{"formula": "Hg3Zn2Be5Te10", "sg": "I-4", "xc": "r²SCAN", "static permittivity that screens a point charge": 12.3}
{"formula": "NaSr3GaAs2Te2", "sg": "P21/c", "case": "Te vacancy", "xc": "r2SCAN+rVV10, against HSE06's band edges", "defect's donor level, below the conduction-band bottom [eV]": 0.26, "defect's deepest level, from the nearer band edge [eV]": 0.74}
{"formula": "Na2Mo2O7", "sg": "Cmce", "xc": "HSE", "calculated band gap [eV]": 4.6}
{"formula": "Ti5Si5Se4S", "sg": "P4/n", "xc": "r²SCAN", "bulk modulus [GPa]": 70}
{"formula": "Nb2N3(110) surface", "sg": "Ia-3", "xc": "r²SCAN", "surface energy [J/m²]": 1.2}
{"formula": "CuSi2N3(100) surface", "sg": "Cmc21", "xc": "r²SCAN", "surface energy [J/m²]": 1.5}
{"formula": "CaAgTlIn", "sg": "Pmma", "xc": "r²SCAN", "calculated band gap [eV]": 0.0}
{"formula": "TaMoN2", "sg": "P-6m2", "case": "neutral N vacancy", "xc": "r²SCAN", "change of the net moment by a vacancy [μB]": 0.00}
{"formula": "Sr4Ga6O13", "sg": "I-43m", "xc": "GGA-PBEsol", "net magnetic moment [μB per atom]": 0.0}
{"formula": "Mn3Co4Al", "sg": "I4/mmm", "case": "(101) surface", "xc": "r²SCAN", "surface energy [J/m²]": 2.6}
{"formula": "TiTaWGa", "sg": "P4/nmm", "xc": "r²SCAN", "net magnetic moment [μB per atom]": 0.0}
{"formula": "LuPuO4", "sg": "R-3m", "xc": "r2SCAN, at 300 K with vibrations", "volume at 300 K with vibrations by r2SCAN [Å³ per atom]": 12.39}
{"formula": "Ba3ZnV4(PO4)8", "sg": "P1", "xc": "r2SCAN+U", "net magnetic moment [μB per atom]": 0.0}
{"formula": "PdSnF8", "sg": "P-1", "xc": "r2SCAN+rVV10", "density [g/cm³]": 4.89, "energy above competing phases [meV/atom]": 30, "cohesive energy [eV/atom]": 3.50}
{"formula": "PdAuAl", "sg": "P-62m", "xc": "r2SCAN+rVV10", "formation energy [eV per atom]": -0.6}
{"formula": "Ti3Ru6AlSi2", "sg": "Immm", "case": "neutral V_Ti, Ti-rich", "xc": "r²SCAN", "formation energy [eV]": 5.0}
{"formula": "ReB2-type RuB2(10-10) surface", "xc": "PET-MAD, on structures that it relaxed and DFT didn't", "remark": "on (10−10), with the saddle 0.60 eV below the gas", "barrier to splitting gaseous H2 by a learned potential, which relaxed the structures [eV]": 0.00}
{"formula": "PbZrO3", "sg": "R-3", "experimental value": "PbZrO3 (Pbam): density = 8.3 g/cm³", "xc": "r²SCAN", "density [g/cm³]": 6.59, "energy above competing phases [meV/atom]": 71, "cohesive energy [eV/atom]": 6.08}
{"formula": "Mg2GaAlAs2Te2", "sg": "Pm", "xc": "HSE", "calculated band gap [eV]": 1.7}
{"formula": "In7GaP8", "sg": "F-43m", "xc": "evGW0", "calculated band gap [eV]": 1.5}
{"formula": "Mg31TiIrV15O72", "sg": "P3", "xc": "r²SCAN", "volume [Å³ per atom]": 10}
{"formula": "Be3(PO4)2(001) surface", "sg": "C2/c", "xc": "r²SCAN", "ionization potential [eV]": 8.4}
{"formula": "HfMnSi(201) surface", "sg": "Pnma", "xc": "r²SCAN", "work function [eV]": 3.9}
{"formula": "CuZn26O27", "sg": "I4/mmm", "xc": "r2SCANh", "density [g/cm³]": 7.01, "energy above competing phases [meV/atom]": 104}